1. AuAg$_{2}$Sn (space group Amm2, No. 38): r2SCAN+rVV10 N(E) within ~0.2 eV of E$_{F}$ 0.264 states/eV per atom